First-principles data

Crystal & Symmetry & Method & Remark & Energy relative to the Amm2 structure [meV/atom] \\
\hline
cubic KLaTi2O6 & Fm-3m & rSCAN & doubtful: it includes the strain energy of another functional's geometry & 49.46 \\
hexagonal ordered Sn0.5Ge0.5 & P6_3/mmc & PET-OMAD-S (machine-learned potential) & - & 32.73 \\
HgSnSeTe & R3m & r2SCAN+rVV10 & doubtful & -83.94 \\
orthorhombic FePdNi & Cmcm & r²SCAN & doubtful: it includes the strain energy of another functional's geometry & 4.55 \\
LaAuCu2 & Cmcm & optB88-vdW & doubtful: it includes the strain energy of another functional's geometry & -4.01 \\
rhombohedral AgSbTe2 & R-3m & LDA & doubtful: it includes the strain energy of another functional's geometry & -61.70 \\
rhombohedral CoCu & R-3m & r²SCAN & doubtful: it includes the strain energy of another functional's geometry & 0.83 \\
AlGa & Pm-3m & MACE-MPA-0 (machine-learned potential) & - & 26.64 \\